hexagonal ScGaO3 (space group P63cm) by DFT (r2SCAN) -> calculated EP at the smallest direct gap 0.00 eV
CuAu-ordered In0.5Al0.5As by DFT (r2SCAN) -> calculated EP at the smallest direct gap 10.58 eV
Li2W2O7 (space group P-1), gap: HSE06, wavelength: 589, thickness: 500 by DFT (r2SCAN) -> calculated EP at the smallest direct gap 0.02 eV
monoclinic Ba2Cr2Ti4O13 (space group C2/m) by r2SCAN+U -> calculated EP at the smallest direct gap 0.00 eV, calculated blueshift of the optical absorption onset from the electronic band gap 0.34 eV, optical birefringence at 589 nm 0.166, index of refraction n for 589 nm light 2.37
orthorhombic Ca2Si (space group Pnma), gap: HSE06, wavelength: 589, thickness: 500 by DFT (r2SCAN) -> calculated EP at the smallest direct gap 0.00 eV
orthorhombic Si2BP (space group P2221) by DFT (r2SCAN) -> calculated EP at the smallest direct gap 0.02 eV
wolframite-type ScNbO4 (space group P2/c) by DFT (r2SCAN) -> calculated EP at the smallest direct gap 0.00 eV
kesterite Cu2ZnGeS4 (space group I-4), gap: G0W0, wavelength: 248, thickness: 500 by r2SCAN+rVV10 -> calculated EP at the smallest direct gap 1.35 eV
hexagonal GdInO3 by DFT (r2SCAN) -> calculated EP at the smallest direct gap 0.00 eV
cubic HfV2O7 (space group Pa-3) by r2SCAN+U -> calculated EP at the smallest direct gap 0.00 eV, calculated blueshift of the optical absorption onset from the electronic band gap 0.12 eV, optical birefringence at 589 nm 0.000, index of refraction n for 589 nm light 2.19
CaFe2O4-type SrIn2O4, gap: G0W0, wavelength: 589, thickness: 500 by DFT (r2SCAN) -> calculated EP at the smallest direct gap 0.00 eV
orthorhombic CuNb2O6 (space group Pbcn) by r2SCAN+U -> calculated EP at the smallest direct gap 0.02 eV, calculated blueshift of the optical absorption onset from the electronic band gap 0.09 eV, optical birefringence at 589 nm 0.105, index of refraction n for 589 nm light 2.57
LiCdInSe3 (space group Cm) by r2SCAN+rVV10 -> calculated EP at the smallest direct gap 2.16 eV
tetragonal ordered In0.5Al0.5Sb (space group P-4m2) by r2SCAN+rVV10 -> calculated EP at the smallest direct gap 11.01 eV
monoclinic K2Cr4O13 (space group Pc) by r2SCAN+U -> calculated EP at the smallest direct gap 0.00 eV, calculated blueshift of the optical absorption onset from the electronic band gap 0.27 eV, optical birefringence at 589 nm 0.103, index of refraction n for 589 nm light 2.33
tetragonal TiTaO4 (space group I41md) by r2SCAN+U -> calculated EP at the smallest direct gap 0.00 eV, calculated blueshift of the optical absorption onset from the electronic band gap 0.68 eV, optical birefringence at 589 nm 0.590, index of refraction n for 589 nm light 2.65
orthorhombic Ba2ZnAs2 (space group Ibam) by DFT (r2SCAN) -> calculated EP at the smallest direct gap 1.02 eV
orthorhombic ordered Cd0.5Zn0.5Sb (space group P212121) by DFT (r2SCAN) -> calculated EP at the smallest direct gap 2.19 eV
tetragonal ordered Ge0.5Si0.5S2 (space group I-4) by r2SCAN+rVV10 -> calculated EP at the smallest direct gap 0.05 eV
perovskite CaHfO3, gap: HSE06, wavelength: 589, thickness: 500 by DFT (r2SCAN) -> calculated EP at the smallest direct gap 0.59 eV
half-Heusler NbRuSb (space group F-43m), gap: G0W0, wavelength: 589, thickness: 50 by DFT (r2SCAN) -> calculated EP at the smallest direct gap 1.79 eV
orthorhombic Y3GaO6 (space group Cmc21) by DFT (r2SCAN) -> calculated EP at the smallest direct gap 0.97 eV
rhombohedral ordered In1.5Ga0.5O3 (space group R3) by r2SCAN+rVV10 -> calculated EP at the smallest direct gap 0.19 eV
cubic ordered Mg0.75Zn0.25Se (space group P-43m) by r2SCAN+rVV10 -> calculated EP at the smallest direct gap 11.16 eV
orthorhombic Ag2HgSiSe2S2 (space group Pmn21) by r2SCAN+rVV10 -> calculated EP at the smallest direct gap 0.00 eV
Mg2Ti3O8 (space group P63mc), gap: HSE06, wavelength: 589, thickness: 500 by DFT (r2SCAN) -> calculated EP at the smallest direct gap 0.46 eV
chalcopyrite ZnSnP2 (space group I-42d) by DFT (r2SCAN) -> calculated EP at the smallest direct gap 12.60 eV
monoclinic CuMgInTe3 (space group Cm) by r2SCAN+rVV10 -> calculated EP at the smallest direct gap 1.65 eV
KZrSnF7 (space group Pmna), gap: G0W0, wavelength: 589, thickness: 500 by DFT (r2SCAN) -> calculated EP at the smallest direct gap 0.08 eV
ilmenite-type ZnGeO3 (space group R-3) by DFT (r2SCAN) -> calculated EP at the smallest direct gap 0.00 eV
monoclinic Ca2TiWO6 (space group P21/c), gap: HSE06, wavelength: 470, thickness: 500 by r2SCAN+U -> calculated EP at the smallest direct gap 0.01 eV
Na3Ga3Te2O12 (space group Ia-3d) by DFT (r2SCAN) -> calculated EP at the smallest direct gap 0.00 eV